{"compound": "zirconium gallium nitride (Zr4GaN3)", "space_group": "P6_3/mmc, no. 194", "method": "optB88-vdW", "average DOS within approximately ±0.4 eV of the Fermi level [states/eV per atom]": 0.272}
{"compound": "calcium bismuth arsenide (Ca2BiAs)", "space_group": "P4/mmm, no. 123", "system": "(110) slab, 7.5-Å-thick slab", "method": "r2SCAN+SOC", "average DOS within approximately ±0.2 eV of the Fermi level [states/eV per atom]": 0.554}